crystal & symmetry & case & method & average nearest-neighbor distance [angstrom] & vertical height h between the lowest and highest atoms [angstrom] & lattice parameter a [angstrom] \\
\hline
HfZrVSe$_{6}$ & P3m1, #156 & 2D sheet, 1-layer-thick film & PBE+D3(BJ) & 2.678 & 10.91 & 4.129 \\